{"compound": "PrCoO3", "space_group": "P6_3mc", "method": "DFT (PBE)", "remark": "4f moments left out", "net magnetic moment μ [Bohr magnetons per atom]": 0.00}
{"compound": "NiHfS2", "space_group": "Pnma", "method": "mBJ", "calculated TB-mBJ bandgap [eV]": 0.39}
{"compound": "Sc2PtSn", "space_group": "Pnma", "method": "r2SCAN meta-GGA", "formation enthalpy [eV atom⁻¹]": -1.03}
{"compound": "Mn6Pd6Ge5", "space_group": "P-62m", "method": "r2SCAN meta-GGA", "average volume per atom [Å^3/atom]": 15.2}
{"compound": "ScFe2Sn2", "space_group": "Pbcm", "method": "DFT (PBE)", "calculated band gap [eV]": 0.06}
{"compound": "MnCO3·H2O", "space_group": "P2_1/c", "method": "r2SCAN+U+rVV10", "formation enthalpy [eV atom⁻¹]": -1.54}
{"compound": "LiLuWO5", "space_group": "P2_1/c", "method": "HSE06 hybrid DFT", "calculated direct gap E_g^dir [eV]": 5.44, "density [g/cm^3]": 7.53}
{"compound": "Na2MnCl6", "space_group": "R-3", "method": "r2SCAN meta-GGA", "net magnetic moment μ [Bohr magnetons per atom]": 0.00}
{"compound": "NiZr3S6", "space_group": "R-3", "system": "double counting: fixed, kelvin: 600", "method": "PBEsol+DMFT at 600 K with a fixed double counting", "proportion of states on the magnetic ions at the poorer edge of the DMFT band gap, defined as 0 if the gap is absent or set by a broad band [%]": 0.0}
{"compound": "Cs2Mg5Pb3", "space_group": "P4/nmm", "method": "r2SCAN meta-GGA", "density [g/cm^3]": 5.00, "energy above the convex hull of competing phases [meV atom⁻¹]": 42, "E_coh [eV atom⁻¹]": 2.04, "N(E_F) [per eV per atom]": 0.36}
{"compound": "Fe4Co3O2", "space_group": "I4/mmm", "method": "DFT (PBE)", "density [g/cm^3]": 7.39, "energy above the convex hull of competing phases [meV atom⁻¹]": 145, "E_coh [eV atom⁻¹]": 4.93, "N(E_F) [per eV per atom]": 0.81}
{"compound": "Sr3OsO6", "space_group": "P2_1/c", "method": "r2SCAN meta-GGA", "remark": "the crystal is unstable", "energy liberated on incorporation of CO2 [eV per molecule]": 2.50}
{"compound": "RbAu2Br5Cl2", "space_group": "C2/c", "system": "spin-unpolarized", "method": "r2SCAN+rVV10", "formation enthalpy [eV atom⁻¹]": -0.65}
{"compound": "Li2CeI6", "space_group": "P-31m", "method": "r2SCAN+rVV10", "density [g/cm^3]": 4.70, "energy above the convex hull of competing phases [meV atom⁻¹]": 16, "E_coh [eV atom⁻¹]": 3.14}
{"compound": "TaV2Al3B3", "space_group": "Cmcm", "method": "DFT (PBE)", "elastic shear modulus [GPa]": 132, "Young's modulus [GPa]": 318}
{"compound": "Ce3Fe2O9", "space_group": "P4/mmm", "method": "r2SCAN meta-GGA", "formation enthalpy [eV atom⁻¹]": -2.94}
{"compound": "K3P7", "space_group": "P31m", "method": "HSE06 hybrid DFT", "calculated band gap [eV]": 2.02}
{"compound": "Gd2Be2O5", "space_group": "Cc", "method": "DFT (PBE)", "net magnetic moment μ [Bohr magnetons per atom]": 0.00}
{"compound": "RbFe2P2", "space_group": "I4/mmm", "method": "r2SCAN+rVV10", "density [g/cm^3]": 4.26, "energy above the convex hull of competing phases [meV atom⁻¹]": -35, "E_coh [eV atom⁻¹]": 4.03, "N(E_F) [per eV per atom]": 0.41}
{"compound": "Sc3Mn2Si3", "space_group": "Cmcm", "method": "r2SCAN meta-GGA", "net magnetic moment μ [Bohr magnetons per atom]": 0.00}
{"compound": "NiPdF4", "space_group": "I-4m2", "method": "r2SCAN+U", "density [g/cm^3]": 4.89, "energy above the convex hull of competing phases [meV atom⁻¹]": 104}
{"compound": "AgAlTe2", "space_group": "P-4m2", "method": "r2SCAN meta-GGA", "calculated band gap [eV]": 1.07, "experiment": "AgAlTe2 (I-42d): band gap 2.27 eV"}
{"compound": "NiPO4", "space_group": "Cmcm", "method": "r2SCAN+rVV10", "net magnetic moment μ [Bohr magnetons per atom]": 0.17}
{"compound": "U2V", "space_group": "P6/mmm", "method": "DFT (PBE)", "formation enthalpy [eV atom⁻¹]": -0.06}